Formula; Symmetry; System; Method; Strain-induced change in total energy [meV/atom]; σ_uniaxial (tensile > 0) [GPa]
Ta3NbCo4Ge4; #215; uniaxial strain ε = +0.5% along [110]; PBEsol; 0.327; 1.399